Ca₂CuGe₂ (No. 12); r²SCAN; ρ(300 K) 30.6 uOhm cm
Zr2Si (I4/mcm); r²SCAN; ρ(300 K) 20.4 uOhm cm; vs lab value: resistivity 49.4 μΩ cm (tetragonal)
inverse perovskite Ti₃InC; r²SCAN; ρ(300 K) 43.1 uOhm cm
Sc₂SnSb (No. 63); r²SCAN; ρ(300 K) 38.0 uOhm cm